Relaxed structures from a DFT study of Pb on Si's site at the 90° Shockley partial in Si (Fd-3m)

They can include metastable forms and reference structures, such as a clean host or a free molecule. Learned potentials proposed many of the starting structures, and made any amorphous part.

The defect in the dipole's cell (PbSi575), relaxed in r2SCAN:
576
Lattice="18.8433 -18.9121 -0.0004 21.0148 18.9121 -0.0003 0 0 15.3992" pbc="T T T"
Si 23.084 -12.989 0.045
Si 18.671 -12.203 0.042
Si 25.257 -12.156 0.035
Si 11.95 -9.812 0.035
Si 14.184 -9.024 0.001
Si 9.705 -5.782 0.049
Si 30.715 6.004 0.046
Si 26.253 9.063 0
Si 28.491 9.869 0.034
Si 15.17 12.167 0.036
Si 21.754 12.211 0.042
Si 17.346 12.993 0.046
Si 21.012 -16.15 0.106
Si 16.56 -15.352 0.097
Si 16.456 -12.991 0.051
Si 7.472 -6.646 0.054
Si 9.695 -3.367 0.069
Si 31.78 -2.873 0.129
Si 5.066 -2.744 0.112
Si 35.365 2.748 0.112
Si 8.648 2.899 0.128
Pb 30.698 3.357 0.092
Si 4.343 3.571 0.104
Si 32.975 6.714 0.053
Si 23.969 13.001 0.051
Si 17.25 15.343 0.103
Si 23.871 15.36 0.097
Si 19.423 16.16 0.107
Si 37.949 -0.395 0.2
Si 2.483 0.405 0.199
Si 4.739 -0.389 0.264
Si 35.69 0.391 0.266
Si 31.345 -0.587 0.539
Si 9.09 0.621 0.534
Si 29.063 -0.61 1.416
Si 11.359 0.63 1.422
Si 15.741 -0.394 1.686
Si 18.003 0.396 1.748
Si 24.663 0.401 1.691
Si 26.371 -5.923 1.839
Si 26.433 -3.585 1.798
Si 13.148 -3.468 1.823
Si 19.896 -3.541 1.823
Si 28.65 -2.895 1.781
Si 15.448 -2.738 1.816
Si 22.131 -2.738 1.812
Si 22.404 -0.388 1.75
Si 18.279 2.745 1.811
Si 24.929 2.751 1.834
Si 11.775 2.912 1.781
Si 27.215 3.481 1.844
Si 13.989 3.597 1.798
Si 20.514 3.55 1.823
Si 14.053 5.935 1.839
Si 15.297 -9.833 1.931
Si 21.948 -9.843 1.916
Si 28.521 -9.796 1.861
Si 17.528 -9.052 1.918
Si 24.144 -9.037 1.904
Si 30.739 -6.787 1.857
Si 17.559 -6.689 1.874
Si 24.165 -6.693 1.862
Si 19.791 -5.9 1.864
Si 13.086 -5.847 1.879
Si 20.628 5.909 1.864
Si 27.332 5.867 1.874
Si 16.258 6.703 1.862
Si 22.86 6.702 1.874
Si 9.687 6.8 1.857
Si 16.282 9.046 1.905
Si 22.897 9.065 1.917
Si 11.905 9.809 1.861
Si 18.478 9.851 1.917
Si 25.128 9.851 1.931
Si 17.702 -16.142 2.031
Si 19.898 -15.348 2.022
Si 13.093 -13.01 1.988
Si 19.788 -12.992 1.973
Si 15.321 -12.206 1.97
Si 21.985 -12.197 1.963
Si 10.814 -9.014 1.963
Si 10.827 -6.611 1.963
Si 32.918 -5.981 1.965
Si 6.316 -5.879 1.985
Si 32.86 -3.649 2.04
Si 6.244 -3.508 2.024
Si 34.999 -2.779 2.042
Si 8.465 -2.645 2.031
Si 5.441 2.771 2.039
Si 7.569 3.663 2.04
Si 7.508 5.994 1.966
Si 29.58 6.68 1.984
Si 29.597 9.071 1.979
Si 18.444 12.204 1.965
Si 25.106 12.222 1.97
Si 20.64 13.002 1.973
Si 20.536 15.358 2.024
Si 22.732 16.153 2.03
Si 1.413 -0.399 2.118
Si 39.02 0.409 2.118
Si 34.238 3.528 2.052
Si 34.645 -0.439 2.222
Si 5.806 0.424 2.213
Si 32.083 2.59 2.208
Si 8.086 -0.308 2.393
Si 32.37 0.26 2.435
Si 12.372 -0.302 3.417
Si 28.047 0.312 3.414
Si 25.751 -0.396 3.586
Si 14.666 0.407 3.587
Si 29.648 -3.752 3.732
Si 16.549 -3.538 3.747
Si 23.201 -3.529 3.739
Si 18.81 -2.75 3.744
Si 25.424 -2.74 3.715
Si 12.024 -2.643 3.74
Si 19.076 -0.4 3.68
Si 21.33 0.408 3.682
Si 14.994 2.75 3.715
Si 28.399 2.653 3.733
Si 17.215 3.539 3.739
Si 10.773 3.76 3.732
Si 18.641 -9.838 3.848
Si 25.226 -9.824 3.834
Si 20.855 -9.046 3.836
Si 27.422 -9.05 3.788
Si 14.198 -6.664 3.808
Si 20.885 -6.688 3.793
Si 27.424 -6.731 3.768
Si 29.643 -6.056 3.77
Si 16.452 -5.9 3.794
Si 23.099 -5.885 3.782
Si 21.587 2.759 3.751
Si 23.84 3.55 3.76
Si 17.322 5.896 3.782
Si 23.965 5.913 3.795
Si 10.78 6.064 3.77
Si 12.998 6.74 3.768
Si 19.537 6.699 3.793
Si 26.222 6.678 3.807
Si 13.002 9.06 3.788
Si 19.571 9.057 3.837
Si 15.199 9.834 3.834
Si 21.785 9.851 3.848
Si 16.462 -12.985 3.902
Si 23.085 -12.99 3.894
Si 18.676 -12.198 3.892
Si 25.257 -12.157 3.885
Si 11.93 -9.843 3.885
Si 14.17 -9.045 3.851
Si 7.469 -6.636 3.911
Si 9.704 -5.78 3.9
Si 9.695 -3.365 3.92
Si 30.724 5.801 3.896
Si 32.953 6.67 3.907
Si 26.253 9.062 3.852
Si 28.485 9.884 3.897
Si 15.171 12.167 3.885
Si 21.754 12.212 3.892
Si 17.345 12.995 3.898
Si 23.969 13.001 3.901
Si 23.871 15.36 3.947
Si 21.012 -16.15 3.956
Si 16.587 -15.344 3.96
Si 31.779 -2.91 3.988
Si 5.066 -2.744 3.962
Si 2.483 0.405 4.049
Si 35.403 2.761 3.981
Si 8.648 2.899 3.977
Si 30.737 3.379 3.96
Si 4.344 3.57 3.953
Si 17.249 15.345 3.96
Si 19.423 16.159 3.958
Si 4.74 -0.388 4.114
Si 37.956 -0.395 4.053
Si 35.702 0.399 4.119
Si 31.336 -0.64 4.408
Si 9.09 0.621 4.383
Si 29.059 -0.623 5.27
Si 11.358 0.63 5.271
Si 15.739 -0.395 5.537
Si 24.675 0.405 5.536
Si 26.43 -3.587 5.648
Si 28.645 -2.904 5.631
Si 22.412 -0.386 5.597
Si 18 0.395 5.599
Si 11.774 2.911 5.631
Si 13.987 3.597 5.647
Si 28.521 -9.797 5.711
Si 30.739 -6.789 5.707
Si 17.559 -6.69 5.723
Si 24.164 -6.693 5.712
Si 13.084 -5.852 5.729
Si 19.792 -5.899 5.713
Si 26.37 -5.925 5.689
Si 13.147 -3.471 5.672
Si 19.899 -3.54 5.672
Si 15.447 -2.74 5.666
Si 22.136 -2.735 5.66
Si 18.275 2.744 5.663
Si 24.968 2.751 5.663
Si 27.273 3.483 5.667
Si 20.507 3.551 5.677
Si 14.052 5.935 5.688
Si 20.627 5.909 5.714
Si 27.339 5.864 5.726
Si 16.257 6.703 5.711
Si 22.86 6.702 5.725
Si 9.687 6.8 5.707
Si 11.905 9.808 5.712
Si 13.095 -13.017 5.836
Si 19.791 -12.99 5.823
Si 15.322 -12.208 5.821
Si 21.987 -12.195 5.813
Si 15.295 -9.836 5.78
Si 21.949 -9.841 5.766
Si 17.527 -9.053 5.767
Si 10.814 -9.021 5.811
Si 24.144 -9.036 5.754
Si 10.826 -6.616 5.812
Si 32.921 -5.991 5.82
Si 6.314 -5.874 5.839
Si 7.509 5.994 5.816
Si 29.597 6.632 5.809
Si 16.281 9.046 5.754
Si 29.608 9.039 5.81
Si 22.896 9.065 5.768
Si 25.127 9.85 5.781
Si 18.478 9.851 5.767
Si 18.443 12.204 5.816
Si 25.105 12.221 5.821
Si 20.64 13.003 5.823
Si 17.717 -16.141 5.888
Si 19.908 -15.345 5.877
Si 32.864 -3.663 5.897
Si 6.242 -3.505 5.876
Si 34.989 -2.762 5.89
Si 8.465 -2.644 5.881
Si 31.961 2.658 5.904
Si 5.443 2.772 5.887
Si 34.187 3.522 5.875
Si 7.571 3.664 5.889
Si 20.536 15.358 5.875
Si 22.732 16.153 5.88
Si 1.417 -0.399 5.969
Si 39.025 0.41 5.97
Si 34.625 -0.413 6.065
Si 5.807 0.425 6.062
Si 8.086 -0.307 6.243
Si 32.342 0.317 6.251
Si 12.37 -0.303 7.266
Si 28.049 0.312 7.266
Si 25.753 -0.395 7.436
Si 14.663 0.406 7.436
Si 19.079 -0.399 7.528
Si 21.335 0.409 7.528
Si 27.424 -9.048 7.638
Si 20.885 -6.688 7.643
Si 27.426 -6.729 7.618
Si 29.645 -6.054 7.62
Si 16.452 -5.901 7.643
Si 23.099 -5.885 7.631
Si 29.651 -3.749 7.582
Si 16.55 -3.538 7.596
Si 23.202 -3.529 7.589
Si 18.812 -2.75 7.592
Si 25.424 -2.739 7.565
Si 12.023 -2.644 7.589
Si 14.989 2.749 7.565
Si 28.398 2.655 7.586
Si 21.603 2.76 7.592
Si 17.208 3.54 7.589
Si 23.867 3.548 7.595
Si 10.773 3.759 7.582
Si 17.32 5.896 7.632
Si 23.97 5.911 7.642
Si 10.779 6.064 7.62
Si 12.998 6.74 7.618
Si 19.535 6.7 7.643
Si 13.002 9.059 7.638
Si 23.087 -12.988 7.744
Si 18.675 -12.199 7.741
Si 25.258 -12.155 7.735
Si 11.93 -9.847 7.734
Si 18.64 -9.839 7.697
Si 25.227 -9.822 7.684
Si 14.169 -9.047 7.701
Si 20.854 -9.046 7.685
Si 14.197 -6.666 7.658
Si 9.704 -5.784 7.748
Si 30.719 5.799 7.748
Si 26.225 6.676 7.657
Si 19.57 9.057 7.686
Si 26.255 9.058 7.7
Si 15.2 9.83 7.685
Si 21.783 9.853 7.697
Si 28.493 9.861 7.734
Si 15.173 12.162 7.738
Si 21.754 12.212 7.742
Si 17.344 13 7.746
Si 21.023 -16.149 7.806
Si 16.564 -15.347 7.797
Si 16.461 -12.988 7.751
Si 7.473 -6.65 7.754
Si 9.694 -3.368 7.769
Si 31.778 -2.891 7.829
Si 5.065 -2.74 7.811
Si 35.367 2.759 7.812
Si 8.648 2.9 7.828
Si 30.73 3.382 7.772
Si 4.352 3.572 7.803
Si 32.951 6.665 7.754
Si 23.968 13.001 7.75
Si 17.244 15.353 7.805
Si 23.871 15.361 7.796
Si 19.42 16.162 7.807
Si 37.95 -0.393 7.899
Si 2.487 0.406 7.899
Si 4.742 -0.386 7.965
Si 35.692 0.402 7.965
Si 31.339 -0.613 8.239
Si 9.089 0.622 8.233
Si 29.065 -0.621 9.12
Si 11.358 0.63 9.121
Si 15.739 -0.395 9.385
Si 22.411 -0.386 9.446
Si 18 0.395 9.445
Si 24.674 0.405 9.385
Si 26.37 -5.924 9.538
Si 26.432 -3.586 9.498
Si 13.147 -3.471 9.521
Si 19.899 -3.54 9.521
Si 28.647 -2.902 9.481
Si 15.447 -2.741 9.514
Si 22.135 -2.735 9.51
Si 18.274 2.744 9.506
Si 24.968 2.751 9.514
Si 11.773 2.912 9.482
Si 27.273 3.482 9.521
Si 13.987 3.597 9.499
Si 20.507 3.551 9.515
Si 14.052 5.935 9.539
Si 15.295 -9.836 9.63
Si 21.949 -9.841 9.615
Si 28.521 -9.797 9.561
Si 17.527 -9.053 9.616
Si 24.144 -9.036 9.604
Si 30.739 -6.79 9.556
Si 17.559 -6.69 9.573
Si 24.165 -6.692 9.561
Si 13.084 -5.852 9.578
Si 19.792 -5.899 9.563
Si 20.627 5.909 9.561
Si 27.339 5.863 9.579
Si 16.257 6.703 9.562
Si 22.86 6.703 9.57
Si 9.687 6.8 9.557
Si 16.282 9.046 9.606
Si 22.896 9.066 9.615
Si 11.905 9.807 9.561
Si 18.477 9.852 9.616
Si 25.127 9.851 9.628
Si 17.716 -16.141 9.721
Si 19.908 -15.345 9.718
Si 13.095 -13.016 9.683
Si 19.791 -12.99 9.672
Si 15.322 -12.208 9.669
Si 21.987 -12.195 9.663
Si 10.814 -9.022 9.66
Si 10.826 -6.616 9.661
Si 32.919 -5.987 9.666
Si 6.314 -5.874 9.679
Si 32.859 -3.656 9.739
Si 6.243 -3.505 9.721
Si 34.988 -2.76 9.74
Si 8.465 -2.644 9.729
Si 31.962 2.657 9.709
Si 5.443 2.772 9.74
Si 34.188 3.523 9.723
Si 7.571 3.663 9.741
Si 7.509 5.994 9.666
Si 29.597 6.631 9.663
Si 29.608 9.039 9.66
Si 18.443 12.205 9.663
Si 25.105 12.222 9.668
Si 20.64 13.003 9.673
Si 20.536 15.359 9.722
Si 22.733 16.153 9.729
Si 1.416 -0.398 9.816
Si 39.024 0.41 9.815
Si 34.624 -0.412 9.914
Si 5.808 0.426 9.914
Si 8.086 -0.307 10.093
Si 32.341 0.319 10.097
Si 12.372 -0.302 11.116
Si 28.044 0.309 11.113
Si 25.748 -0.398 11.285
Si 14.666 0.407 11.285
Si 29.647 -3.756 11.431
Si 16.549 -3.538 11.445
Si 23.2 -3.53 11.438
Si 18.81 -2.751 11.441
Si 25.423 -2.741 11.414
Si 12.024 -2.643 11.438
Si 19.075 -0.4 11.376
Si 21.329 0.408 11.374
Si 28.397 2.649 11.438
Si 14.994 2.75 11.414
Si 21.587 2.76 11.433
Si 17.215 3.539 11.438
Si 23.839 3.551 11.429
Si 10.773 3.76 11.433
Si 18.641 -9.838 11.546
Si 25.226 -9.824 11.533
Si 27.422 -9.051 11.488
Si 20.855 -9.046 11.535
Si 14.198 -6.664 11.507
Si 20.885 -6.688 11.492
Si 27.423 -6.732 11.467
Si 29.643 -6.059 11.469
Si 16.452 -5.9 11.492
Si 23.099 -5.886 11.481
Si 17.322 5.895 11.481
Si 23.965 5.913 11.49
Si 10.78 6.065 11.47
Si 12.998 6.741 11.469
Si 19.537 6.699 11.491
Si 26.222 6.681 11.505
Si 13.002 9.06 11.489
Si 19.571 9.057 11.535
Si 26.252 9.063 11.547
Si 15.199 9.834 11.535
Si 21.785 9.852 11.546
Si 16.586 -15.345 11.634
Si 16.462 -12.986 11.599
Si 23.084 -12.99 11.594
Si 18.676 -12.198 11.591
Si 25.256 -12.157 11.585
Si 11.931 -9.843 11.584
Si 14.17 -9.045 11.55
Si 7.47 -6.637 11.597
Si 9.705 -5.78 11.596
Si 9.695 -3.365 11.618
Si 35.4 2.762 11.646
Si 30.739 3.376 11.584
Si 30.724 5.799 11.6
Si 32.953 6.669 11.601
Si 28.486 9.884 11.571
Si 15.17 12.168 11.587
Si 21.754 12.212 11.591
Si 17.345 12.996 11.593
Si 23.969 13.001 11.6
Si 17.248 15.347 11.65
Si 23.871 15.36 11.646
Si 21.012 -16.15 11.656
Si 31.773 -2.901 11.674
Si 5.066 -2.744 11.661
Si 37.954 -0.394 11.745
Si 2.483 0.405 11.749
Si 8.648 2.899 11.679
Si 4.344 3.57 11.654
Si 19.422 16.16 11.655
Si 4.74 -0.388 11.814
Si 35.701 0.402 11.81
Si 31.333 -0.626 12.08
Si 9.09 0.621 12.083
Si 29.055 -0.625 12.968
Si 11.359 0.63 12.971
Si 15.741 -0.394 13.235
Si 24.662 0.401 13.231
Si 26.428 -3.589 13.348
Si 28.645 -2.907 13.33
Si 22.403 -0.388 13.293
Si 18.003 0.396 13.296
Si 24.928 2.752 13.342
Si 11.775 2.912 13.331
Si 27.211 3.487 13.334
Si 13.989 3.597 13.348
Si 28.521 -9.796 13.411
Si 30.739 -6.787 13.407
Si 17.559 -6.689 13.422
Si 24.163 -6.695 13.411
Si 19.791 -5.9 13.412
Si 26.369 -5.927 13.388
Si 13.086 -5.847 13.427
Si 13.148 -3.468 13.371
Si 19.896 -3.541 13.37
Si 15.448 -2.738 13.364
Si 22.131 -2.737 13.358
Si 32.072 2.588 13.419
Si 18.279 2.745 13.359
Si 20.514 3.55 13.37
Si 14.053 5.935 13.389
Si 20.627 5.909 13.412
Si 27.332 5.87 13.428
Si 16.258 6.703 13.411
Si 22.86 6.702 13.421
Si 9.687 6.8 13.407
Si 11.905 9.809 13.412
Si 13.093 -13.012 13.532
Si 19.788 -12.992 13.522
Si 15.321 -12.206 13.519
Si 21.985 -12.197 13.513
Si 15.297 -9.834 13.48
Si 21.947 -9.843 13.465
Si 17.528 -9.052 13.466
Si 10.815 -9.014 13.508
Si 24.143 -9.038 13.453
Si 10.828 -6.611 13.509
Si 32.918 -5.98 13.517
Si 6.316 -5.879 13.533
Si 34.229 3.526 13.548
Si 7.508 5.994 13.516
Si 29.582 6.68 13.486
Si 16.282 9.046 13.455
Si 22.897 9.065 13.466
Si 29.599 9.071 13.491
Si 18.478 9.851 13.465
Si 25.128 9.851 13.478
Si 18.444 12.204 13.512
Si 25.106 12.222 13.519
Si 20.64 13.002 13.522
Si 17.703 -16.142 13.579
Si 19.898 -15.348 13.573
Si 32.86 -3.648 13.591
Si 6.244 -3.508 13.573
Si 34.998 -2.774 13.586
Si 8.465 -2.645 13.58
Si 5.441 2.771 13.589
Si 7.569 3.663 13.59
Si 20.536 15.358 13.572
Si 22.732 16.153 13.579
Si 1.413 -0.399 13.667
Si 39.019 0.409 13.667
Si 34.644 -0.432 13.755
Si 5.806 0.425 13.763
Si 8.086 -0.308 13.943
Si 32.373 0.287 13.921
Si 12.373 -0.302 14.966
Si 27.986 0.257 14.962
Si 25.709 -0.43 15.137
Si 14.666 0.407 15.136
Si 19.079 -0.397 15.228
Si 21.334 0.409 15.228
Si 27.424 -9.047 15.338
Si 20.879 -6.695 15.342
Si 27.427 -6.726 15.318
Si 29.647 -6.048 15.32
Si 16.458 -5.892 15.343
Si 23.092 -5.896 15.331
Si 29.655 -3.742 15.282
Si 16.553 -3.531 15.296
Si 23.185 -3.544 15.289
Si 25.403 -2.764 15.265
Si 18.813 -2.747 15.292
Si 12.024 -2.643 15.289
Si 28.163 2.585 15.272
Si 14.995 2.75 15.264
Si 21.599 2.761 15.292
Si 17.216 3.54 15.288
Si 23.858 3.55 15.294
Si 10.773 3.76 15.282
Si 17.323 5.896 15.331
Si 23.965 5.912 15.342
Si 10.78 6.064 15.32
Si 12.998 6.74 15.318
Si 19.537 6.699 15.342
Si 13.002 9.06 15.338
Si 18.637 -9.843 15.397
Si 25.227 -9.822 15.383
Si 20.851 -9.051 15.385
Si 14.206 -6.649 15.357
Si 26.218 6.682 15.356
Si 19.571 9.057 15.385
Si 15.199 9.834 15.384
Si 21.786 9.851 15.397
